Simulation summary

PBEsol gives ZrMoO4 (I41/amd) an elastic constant C33 of 542.4 GPa, an elastic constant C44 of 95.33 GPa, a largest spin moment on one atom of 1.377 μB, a Poisson's ratio (Hill average) of 0.296, a longitudinal speed of sound in a polycrystal of 8.109 km/s and a transverse speed of sound in a polycrystal of 4.363 km/s.
PBEsol predicts that tetragonal rubidium hexachlorotellurate (Rb2TeCl6) (I4/m) has an elastic constant C33 of 14.28 GPa, an elastic constant C44 of 4.28 GPa, a Poisson's ratio (Hill average) of 0.319, a longitudinal speed of sound in a polycrystal of 2.352 km/s, a transverse speed of sound in a polycrystal of 1.214 km/s and an elastic Debye temperature of 130.7 K.
PBEsol predicts that tetragonal Zr3Mn2Zn (P4/mmm) has an elastic constant C33 of 194.2 GPa, an elastic constant C44 of 12.98 GPa, a Poisson's ratio (Hill average) of 0.397, a longitudinal speed of sound in a polycrystal of 4.906 km/s, a transverse speed of sound in a polycrystal of 2.024 km/s and an elastic Debye temperature of 268.6 K.
PBEsol predicts that hexagonal MgTi4InN2 (P-6m2) has an elastic constant C33 of 232.8 GPa, an elastic constant C44 of 79.16 GPa, a Poisson's ratio (Hill average) of 0.226, a longitudinal speed of sound in a polycrystal of 6.787 km/s, a transverse speed of sound in a polycrystal of 4.038 km/s and an elastic Debye temperature of 549.3 K.
PBEsol predicts that SrRh2Sn2 (P4/nmm) has an elastic constant C33 of 136.6 GPa, an elastic constant C44 of 31.36 GPa, a Poisson's ratio (Hill average) of 0.369, a longitudinal speed of sound in a polycrystal of 4.175 km/s, a transverse speed of sound in a polycrystal of 1.900 km/s and an elastic Debye temperature of 228.6 K.
PBEsol predicts that HfTiNbN3 (P3m1) has an elastic constant C33 of 470.2 GPa, an elastic constant C44 of 222.6 GPa, a Poisson's ratio (Hill average) of 0.256, a longitudinal speed of sound in a polycrystal of 7.428 km/s, a transverse speed of sound in a polycrystal of 4.257 km/s and an elastic Debye temperature of 644.4 K.
PBEsol predicts that trigonal Y3IrAg2 (P-3m1) has an elastic constant C33 of 152.3 GPa, an elastic constant C44 of 35.54 GPa, a Poisson's ratio (Hill average) of 0.333, a longitudinal speed of sound in a polycrystal of 4.080 km/s, a transverse speed of sound in a polycrystal of 2.041 km/s and an elastic Debye temperature of 245.1 K.
PBEsol gives tetragonal ordered Ta0.8Nb0.2C (I4/m) an elastic constant C33 of 734.4 GPa, an elastic constant C44 of 177.2 GPa, a Poisson's ratio (Hill average) of 0.231, a longitudinal speed of sound in a polycrystal of 6.926 km/s, a transverse speed of sound in a polycrystal of 4.095 km/s and an elastic Debye temperature of 608.1 K.
r2SCAN predicts that infinite-layer SrCuO2 (P4/mmm) has an elastic constant C33 of 179.9 GPa, an elastic constant C44 of 56.01 GPa, a Poisson's ratio (Hill average) of 0.252, a longitudinal speed of sound in a polycrystal of 6.206 km/s, a transverse speed of sound in a polycrystal of 3.572 km/s and an elastic Debye temperature of 499.3 K.
PBEsol predicts that TaNb4V2N7 (P-6m2) has an elastic constant C33 of 830.8 GPa, an elastic constant C44 of 234.9 GPa and a Poisson's ratio (Hill average) of 0.221.
HSE12s predicts that tetragonal PtNi2Cu3Al6 (I4mm) has an elastic constant C33 of 191.3 GPa, an elastic constant C44 of 102.0 GPa and a Poisson's ratio (Hill average) of 0.298.
PBEsol predicts that tetragonal Al2PBi (I-42d) has an elastic constant C33 of 89.47 GPa, an elastic constant C44 of 43.52 GPa, a Poisson's ratio (Hill average) of 0.276, a longitudinal speed of sound in a polycrystal of 4.689 km/s, a transverse speed of sound in a polycrystal of 2.606 km/s and an elastic Debye temperature of 294.0 K.
PBEsol predicts that tetragonal Y5AgIn4 (P4/mmm) has an elastic constant C33 of 81.94 GPa, an elastic constant C44 of 48.27 GPa, a Poisson's ratio (Hill average) of 0.310, a longitudinal speed of sound in a polycrystal of 3.951 km/s, a transverse speed of sound in a polycrystal of 2.071 km/s and an elastic Debye temperature of 236.0 K.
PBEsol predicts that rhombohedral LaY2AlO6 (R3) has an elastic constant C33 of 231.7 GPa, an elastic constant C44 of 53.45 GPa, a highest zone-centre vibration of the computed cell of 669.2 cm⁻¹, a Poisson's ratio (Hill average) of 0.303, a longitudinal speed of sound in a polycrystal of 6.449 km/s and a transverse speed of sound in a polycrystal of 3.429 km/s.
r2SCAN predicts that tetragonal Nb2FeNiSn2 (I-42d) has an elastic constant C33 of 304.5 GPa, an elastic constant C44 of 70.59 GPa, a Poisson's ratio (Hill average) of 0.286, a longitudinal speed of sound in a polycrystal of 5.674 km/s, a transverse speed of sound in a polycrystal of 3.107 km/s and an elastic Debye temperature of 396.7 K.
PBEsol predicts that Nb2VAu (P4/mmm) has an elastic constant C33 of 217.9 GPa, an elastic constant C44 of 35.40 GPa and a Poisson's ratio (Hill average) of 0.403.